First-principles data

Within r²SCAN, gallium aluminum arsenide (Ga$_{2}$AlAs$_{3}$) (space group I$\bar{4}$m2, tetragonal) is found to have a longitudinal wave velocity of the polycrystalline aggregate of 5.348 km s⁻¹, a transverse sound velocity v$_{t}$ of the polycrystalline aggregate of 3.135 km s⁻¹ and an elastic-constant Debye temperature T$_{D}$ of 365.0 K.
Within GGA-PBEsol, PtMn (space group P4/mmm) (remark: not the ground state) is found to have a longitudinal wave velocity of the polycrystalline aggregate of 4.393 km s⁻¹, a transverse sound velocity v$_{t}$ of the polycrystalline aggregate of 2.312 km s⁻¹ and an elastic-constant Debye temperature T$_{D}$ of 316.4 K.
Within GGA-PBE, beryllium telluride (BeTe$_{2}$) (space group Pa$\bar{3}$, cubic) (remark: doubtful) is found to have a longitudinal wave velocity of the polycrystalline aggregate of 3.777 km s⁻¹, a transverse sound velocity v$_{t}$ of the polycrystalline aggregate of 2.064 km s⁻¹ and an elastic-constant Debye temperature T$_{D}$ of 240.1 K.
rocksalt ZrN (space group Fm$\bar{3}$m, cubic) was studied in SevenNet-0 (machine-learned potential), where its longitudinal wave velocity of the polycrystalline aggregate equals 7.493 km s⁻¹, its transverse sound velocity v$_{t}$ of the polycrystalline aggregate equals 3.792 km s⁻¹ and its elastic-constant Debye temperature T$_{D}$ equals 548.4 K. In the lab, it shows a Debye temperature of 515 K (B1, calorimetric, computed per mole of metal atoms only, low-temperature specific heat).
Within GGA-PBEsol, rocksalt SnSe (space group Fm$\bar{3}$m, cubic) is found to have a longitudinal wave velocity of the polycrystalline aggregate of 3.803 km s⁻¹, a transverse sound velocity v$_{t}$ of the polycrystalline aggregate of 2.074 km s⁻¹ and an elastic-constant Debye temperature T$_{D}$ of 231.8 K. In experiments on SnSe (Pnma), the longitudinal speed of sound is 2730 m/s (ultrasonic pulse echo), the transverse speed of sound is 1.25 km/s (ultrasonic pulse echo) and the Debye temperature is 142 K (300 K, from elastic constants, derived from sound speeds along b, ultrasonic pulse-echo).
Within GGA-PBE, VTaO4 (space group Cmmm) is found to have a longitudinal wave velocity of the polycrystalline aggregate of 6.719 km s⁻¹, a transverse sound velocity v$_{t}$ of the polycrystalline aggregate of 3.591 km s⁻¹ and an elastic-constant Debye temperature T$_{D}$ of 532.4 K.
Within rigid-ion Morse (force field), magnesium zinc scandium oxide (MgZnSc$_{4}$O$_{8}$) (space group F$\bar{4}$3m, cubic) is found to have a longitudinal wave velocity of the polycrystalline aggregate of 8.108 km s⁻¹, a transverse sound velocity v$_{t}$ of the polycrystalline aggregate of 4.291 km s⁻¹ and an elastic-constant Debye temperature T$_{D}$ of 625.0 K.
Ta4C3N (space group Pm-3m) was studied in PET-OMAD-S (machine-learned potential), where its longitudinal wave velocity of the polycrystalline aggregate equals 5.872 km s⁻¹, its transverse sound velocity v$_{t}$ of the polycrystalline aggregate equals 3.200 km s⁻¹ and its elastic-constant Debye temperature T$_{D}$ equals 480.5 K.
the Gd-Pt compound GdPt$_{3}$ (space group Pm$\bar{3}$m, cubic) was studied in MACE-MPA-0 (machine-learned potential), where its longitudinal wave velocity of the polycrystalline aggregate equals 3.982 km s⁻¹, its transverse sound velocity v$_{t}$ of the polycrystalline aggregate equals 2.004 km s⁻¹ and its elastic-constant Debye temperature T$_{D}$ equals 255.3 K.
zinc tungsten oxide (ZnWO$_{4}$) (space group F$\bar{4}$3m, cubic) (fixed ZnTeO$_{4}$ cell) was studied in MACE-MPA-0+D3(BJ) (machine-learned potential), where its longitudinal wave velocity of the polycrystalline aggregate equals 4.612 km s⁻¹, its transverse sound velocity v$_{t}$ of the polycrystalline aggregate equals 1.784 km s⁻¹ and its elastic-constant Debye temperature T$_{D}$ equals 199.0 K.
Within PET-OMat-S (machine-learned potential), the Li-Ir-Al compound LiIrAl$_{2}$ (space group Fm$\bar{3}$m, cubic) (fixed LiIrGa$_{2}$ cell) is found to have a longitudinal wave velocity of the polycrystalline aggregate of 5.117 km s⁻¹, a transverse sound velocity v$_{t}$ of the polycrystalline aggregate of 2.753 km s⁻¹ and an elastic-constant Debye temperature T$_{D}$ of 377.9 K.
Within PET-OMat-S (machine-learned potential), double perovskite Sr$_{2}$GaTaO$_{6}$ (space group Fm$\bar{3}$m, cubic) is found to have a longitudinal wave velocity of the polycrystalline aggregate of 6.372 km s⁻¹, a transverse sound velocity v$_{t}$ of the polycrystalline aggregate of 3.567 km s⁻¹ and an elastic-constant Debye temperature T$_{D}$ of 506.4 K.
Within GGA-PBEsol, Ca3ZnSe4 (space group Pm-3m) is found to have a longitudinal wave velocity of the polycrystalline aggregate of 4.743 km s⁻¹, a transverse sound velocity v$_{t}$ of the polycrystalline aggregate of 2.721 km s⁻¹ and an elastic-constant Debye temperature T$_{D}$ of 312.5 K.
Within SevenNet-0 (machine-learned potential), tausonite (SrTiO$_{3}$) is found to have a longitudinal wave velocity of the polycrystalline aggregate of 7.756 km s⁻¹, a transverse sound velocity v$_{t}$ of the polycrystalline aggregate of 4.463 km s⁻¹ and an elastic-constant Debye temperature T$_{D}$ of 639.8 K. Experimentally, it has a longitudinal speed of sound of 8.029 km/s (perovskite, 298 K, Hill average of single-crystal elastic constants, ultrasonic pulse), a transverse speed of sound of 4.77 km/s (perovskite, isotropic aggregate) and a Debye temperature of 689.6 K (perovskite, cubic, 298 K, from elastic constants, Hill average of single-crystal constants, ultrasonic pulse).
Within GFN1-xTB (tight binding), B1 InN is found to have a longitudinal wave velocity of the polycrystalline aggregate of 5.407 km s⁻¹, a transverse sound velocity v$_{t}$ of the polycrystalline aggregate of 3.100 km s⁻¹ and an elastic-constant Debye temperature T$_{D}$ of 421.9 K. Experimentally, InN (wurtzite, P63mc) has a Debye temperature of 660 K (calorimetric, calorimetry).
calcium indium oxide (Ca$_{2}$In$_{2}$O$_{5}$) (space group C2/c, monoclinic) was studied in r²SCAN, where its longitudinal wave velocity of the polycrystalline aggregate equals 5.937 km s⁻¹, its transverse sound velocity v$_{t}$ of the polycrystalline aggregate equals 3.122 km s⁻¹ and its elastic-constant Debye temperature T$_{D}$ equals 434.5 K.